Relaxed structures from a DFT study of the gas-phase protolysis SiH2I2 + CH3CH2OH → SiHI2OCH2CH3 + H2

They can include metastable forms and fragments. Learned potentials proposed many of the starting structures.

A free molecule (2 C, 6 H, 2 I, 1 O and 1 Si atoms, singlet), relaxed in ωB97X-D3(BJ):
12
pbc="F F F"
C -1.402 -1.192 -0.736
H -1.575 -0.742 -1.726
H -2.251 -0.937 -0.084
H -1.365 -2.287 -0.851
C -0.102 -0.688 -0.142
H 0.755 -0.943 -0.789
H 0.079 -1.138 0.85
O -0.171 0.735 -0.002
Si 0.996 1.665 0.626
H 0.535 3.06 0.583
I 3.043 1.441 -0.638
I 1.46 1.028 2.91
